## alpha-Al2O3 in R-3c, Ir_Al center, q = +3, S = 3/2, approximately C3 symmetry
DD-PBE0 on HSE06 geometries results
sum of Al atomic spin populations: 0.03 electrons
sum of Ir atomic spin populations: 1.62 electrons
sum of O atomic spin populations: 1.35 electrons

## wurtzite AlN in P63mc, Hf_Al-B_Al pair, q = 0, S = 1/2, approximately C1 symmetry
DD-PBE0 on HSE06 geometries results
sum of Al atomic spin populations: 0.28 electrons
sum of B atomic spin populations: 0.03 electrons
sum of Hf atomic spin populations: 0.40 electrons
sum of N atomic spin populations: 0.30 electrons